formula & symmetry & system & theory & result & observed \\
\hline
GeTa₃S₆ & P6₃/mcm & - & r²SCAN & volume per atom 19.7 Å3/atom & - \\
Ga₃Ir₂Mg & Cmmm & - & r²SCAN & DOS at E_F with SOC 0.27 per eV per atom & - \\
In₂HfMg & P4/mmm & - & r²SCAN & number of 5d electrons per hafnium atom in filled states 3.1; occupied Hf 5d band center relative to the Fermi level -1.90 eV; number of 5s electrons per indium atom in filled states 1.2; occupied In 5s band center relative to the Fermi level -5.99 eV; number of 5p electrons per indium atom in filled states 2.6; occupied In 5p band center relative to the Fermi level -3.15 eV & - \\
Ba7PdBi2O2 & I4/mmm & - & r2SCAN+rVV10 & resistivity × MFP, worst axis 396 ×10⁻¹⁶ Ω m²; current spin polarisation P 14 % & - \\
Bi2CdNpO8 & Cmmm & 237Np Mössbauer spectrum & r²SCAN & neptunium isomer shift referenced to NpAl₂ -59 mm/s & - \\
AgLiF₂ & C2/m & - & r²SCAN & ⟨q_Bader⟩(Li) 0.92 e; ⟨q_Bader⟩(Ag) 0.66 e; ⟨q_Bader⟩(F) -0.79 e & - \\
Ga₅Rh₂Sc₅ & Immm & - & r²SCAN & B_0 106 GPa & - \\
AgYSrTe₂S & Cmcm & - & r2SCAN+rVV10 & elastic stiffness constant C11 89.9 GPa; elastic stiffness constant C12 30.8 GPa; elastic stiffness constant C13 29.2 GPa; elastic stiffness constant C22 79.3 GPa; elastic stiffness constant C23 30.2 GPa; elastic stiffness constant C33 96.6 GPa & - \\
C2H7GdO8S & P-1 & - & r2SCAN+rVV10 & magnetic moment 0.37 μ_B/atom & - \\
La6Zn5Sn & Cmmm & - & r²SCAN & enthalpy of formation -0.41 eV/atom & - \\
C₁₈H₂₀MnN₄O₈ & P1̄ & - & r2SCAN+rVV10 & mean Bader basin volume V_Bader of N 14.8 Å3; mean Bader basin volume V_Bader of H 4.9 Å3; mean Bader basin volume V_Bader of Mn 9.8 Å3; mean Bader basin volume V_Bader of C 8.6 Å3; mean Bader basin volume V_Bader of O 17.4 Å3 & - \\
VPd14Al & P4/mmm & - & r²SCAN & V_zz at the V nucleus -0.53 ×10²¹ V/m²; V-site field-gradient asymmetry parameter 0.00; abs(C_Q) for V 0.670 MHz; highest V NQR frequency 0.144 MHz; V_zz at the Al nucleus -0.38 ×10²¹ V/m²; Al-site field-gradient asymmetry parameter 0.00 & - \\
BeCsCl₃ & C2/m & - & r2SCAN+rVV10 & closest Be–Cl contact distance 1.98 Å; closest Cs–Cl contact distance 3.50 Å & - \\
ordered Sr₀.₅Ca₀.₅Cu₅ & Pmmm & - & r²SCAN & mean Bader basin volume V_Bader of Sr 17.4 Å3; mean Bader basin volume V_Bader of Ca 13.2 Å3; mean Bader basin volume V_Bader of Cu 15.2 Å3 & - \\
NiN₆H₁₂O₄ & C2/m & - & r2SCAN+U+rVV10 shifted to the HSE06 gap & refractive index n (λ → ∞) 1.63; high-frequency dielectric constant 2.66; n(589 nm) 1.65; birefringence in the long-wavelength limit 0.252; refractive-index anisotropy at 589 nm 0.277; ν_d 37 & NiN6H12O4 (phase not stated): refractive index 1.598 (middle principal value) \\
Au₂ScCaSi₂ & P6̄m2 & - & r²SCAN & resistivity × MFP, worst axis 20.3 ×10⁻¹⁶ Ω m² & - \\
CaCuScSe3 & P21/m & - & r²SCAN & m_h* along b 0.34 mₑ; hole mass m_h at 19 degrees from [101] 3.2 mₑ; hole mass m_h at 13 degrees from [101̄] 14 mₑ & - \\
NaH₂F₃ & Pnma & - & r²SCAN & CBM effective mass 0.62 mₑ & - \\
LiSH & Ama2 & - & r2SCAN shifted to the HSE06 gap & index of refraction for a-polarized light (589 nm) 1.76; refractive index for 589 nm light polarised parallel to the b-axis 1.80; refractive index n_c at 589 nm 1.80 & - \\
ZrGaLaO₅ & C2/c & - & r²SCAN & ⟨q_Bader⟩(La) 2.22 e; ⟨q_Bader⟩(Ga) 1.91 e; ⟨q_Bader⟩(Zr) 2.69 e; ⟨q_Bader⟩(O) -1.36 e & - \\
HfFe4Zn & F-43m & - & r²SCAN & colour parameter L* 80; CIE a* -6; CIE 1976 b* coordinate 6; CIELAB chroma C* 9 & - \\
Au₄SrBa₈ & C2/m & - & r²SCAN & elastic stiffness constant C46 1.2 GPa & - \\
Rh3Si4 & Pnma & - & r²SCAN & absorptive part ε_2 of the interband dielectric function averaged from 800 to 2500 nm 8.2 & - \\
Ga3AlO6 & P-1 & - & r²SCAN & B_0 188 GPa & - \\
SrPt2Sb2 & I4/mmm & - & r²SCAN & absorptive part ε_2 of the interband dielectric function averaged from 800 to 2500 nm 14 & - \\
Lu₂GeO₅ & Pnma & - & r²SCAN & formation energy relative to the convex hull 18 meV atom⁻¹; atomization energy per atom 6.48 eV/atom; density 8.38 g/cm^3 & - \\
Sc2NiAl8 & P4/mmm & - & r²SCAN & Sc 3d contribution to N(E_F) in states per eV per Sc atom 0.52; Ni 3d contribution to N(E_F) in states per eV per Ni atom 0.22; Al 3p contribution to N(E_F) in states per eV per Al atom 0.18 & - \\
Al₂Pd₈Se & C2/m & - & r²SCAN & number of 4d electrons per palladium atom in filled states 9.3; occupied Pd 4d band center relative to the Fermi level -2.91 eV; number of 3p electrons per aluminum atom in filled states 2.0; occupied Al 3p band center relative to the Fermi level -3.89 eV; number of 4p electrons per selenium atom in filled states 4.2; occupied Se 4p band center relative to the Fermi level -5.56 eV & - \\
PdCaSi & P2₁/c & - & r²SCAN & closest Pd–Si contact distance 2.41 Å; closest Ca–Pd contact distance 2.92 Å & - \\
Ga₂KCsCl₈ & R3̄ & - & r2SCAN+rVV10 shifted to the HSE06 gap & ordinary-ray index of refraction at a wavelength of 589 nm 1.67; refractive index n_c at 589 nm 1.66 & - \\
Al₅RhRu₄ & P4/mmm & - & r²SCAN & interband ε_2 at 3 eV 10; interband ε_2 at 5 eV 5.6 & - \\
Fe₃NiBa₄O₁₂ & R3̄m & - & r2SCAN+U & J_s 0.54 T; electron spin polarisation at ε_F 100 % & - \\